DFT results

| crystal | symmetry | case | theory | remark | work function [eV] | expt. |
|---|---|---|---|---|---|---|
| Hf₂ZnC | Cmcm | (001)-oriented surface, 8.9 Å thick layer | r²SCAN | - | 4.0 | - |
| MgAg2TeSe4 | Imma | (110) surface, 11.1 Å film | r²SCAN | - | 5.0 | - |
| Sc₃CoCu₂ | P4/mmm | (110)-oriented surface, 8.9 Å thick layer | r2SCAN+rVV10 | - | 3.7 | - |
| AlBiS₂ | P2/c | (010)-oriented surface, 10.5 Å thick layer | r²SCAN | - | 5.1 | - |
| tistarite (titanium(III) oxide) | - | (112̄0)-oriented surface, 10.1 Å thick layer | GGA-PBEsol | - | 3.8 | Ti2O3 (R-3c): work function 3.9 eV (single crystal, (10-12) face, UHV cleaved) |
| TiPd | - | (100) slab, ~11 Å thick, outermost Pd replaced by Pt | optB88-vdW | - | 4.3 | - |
| Nb | Cccm | (001) surface, 14.4 Å film | GGA-PBEsol | - | 4.6 | Nb (bcc, Im-3m): work function 4.02 eV (single crystal, (001) face) |
| MgYPd | - | (001) slab, film thickness ~13 Å, plane indexed on the ordered lattice, Lu replacing the outermost Y atoms | r²SCAN | - | 3.3 | - |
| Pt₂NiSi₄ | R3̄m | (112̄0)-oriented surface, 3.8 Å thick layer | HISS | - | 5.1 | - |
| Pt₄Ni₃Sn | I4/mmm | (100)-oriented surface, 7.8 Å thick layer | AM05 | - | 4.9 | - |
| Sc₄NiCu₂Ga | R3̄m | (112̄0)-oriented surface, 6.8 Å thick layer | r2SCAN+rVV10 | - | 3.8 | - |
| Ta₂Rh₂In | - | (001) slab, film thickness ~8 Å, plane indexed on the ordered lattice, Mo replacing the outermost Ta atoms | DFT-LDA | - | 4.0 | - |
| MgHf₃Pt₂ | Pmc2₁ | (110)-oriented surface, 7.8 Å thick layer | GGA-PBEsol | - | 3.6 | - |
| AlSb | Cm | (010) surface, 9.6 Å film | TM | - | 4.3 | AlSb (zincblende, F-43m): work function 4.86 eV |
| SrMoF₆ | I4/m | (110)-oriented surface, 13.0 Å thick layer | GGA-PBEsol | - | 4.7 | - |
| MnNi₃Ga₂ | P3̄m1 | (101̄0)-oriented surface, 7.0 Å thick layer | GGA-PBEsol | - | 4.8 | - |
| PtAg₃ | R3̄m | (112̄0)-oriented surface, 7.0 Å thick layer | r²SCAN | - | 4.3 | - |
| SrMg₂Y | P4/mmm | (110)-oriented surface, 8.4 Å thick layer | r2SCAN+SOC | - | 3.1 | - |
| TiAgAl₂ | P4mm | (110)-oriented surface, 8.4 Å thick layer | r²SCAN | - | 4.1 | - |
| ZrAu3 | Pmmn | (100) surface, 7.2 Å film | r²SCAN | - | 4.5 | - |
| Ti₂AlO₅ | Cmcm | (001)-oriented surface, 4.8 Å thick layer | r2SCAN+D3(BJ) | - | 3.4 | - |
| TiRh₅Zn₂ | I4/mmm | (100)-oriented surface, 9.8 Å thick layer | HSE | - | 4.8 | - |
| ordered Sr₀.₃₇₅Ca₀.₆₂₅ | R3̄m | (112̄0)-oriented surface, 6.0 Å thick layer | HSE | - | 2.7 | - |
| Nb₃W₄Mo | P4mm | (110)-oriented surface, 6.7 Å thick layer | HSEsol | - | 4.8 | - |
| BaCoSi2 | - | (100) film, about 10 Å thick (on the ordered crystal's own axes) | HISS | - | 3.0 | - |
| ScNbP | Pnma | (110)-oriented surface, 9.4 Å thick layer | r²SCAN | - | 3.6 | - |
| Rh3Ga | Pmmn | (100) surface, 4.4 Å film | SOGGA | - | 4.9 | - |
| Ti₄CoSn | P4/mcc | (101)-oriented surface, 6.0 Å thick layer | DFT-LDA | - | 4.2 | - |
| La₃Bi₇ | Cmmm | (100)-oriented surface, 9.7 Å thick layer | HISS | - | 4.2 | - |
| rutile VO2 | P42/mnm | (101) surface, 9.5 Å film | r²SCAN | - | 5.2 | VO2 (P21/c): work function 4.81 eV |
| NiCu2Al2 | - | (0001) film, about 10 Å thick (on the ordered crystal's own axes), with Mn for the outermost Al | HSE12s | doubtful | 4.5 | - |
| LaNiCuAl₂ | P4/nmm | (100)-oriented surface, 10.6 Å thick layer | HSE | - | 3.7 | - |